Task: estimate the LDA result for Al$_{6}$As$_{5}$N (space group P31m, no. 157) (remark: doubtful: it includes the strain energy of another functional's geometry).
Answer: AlN–AlAs mixing energy (P63mc endmembers as reference) 97.78 meV atom⁻¹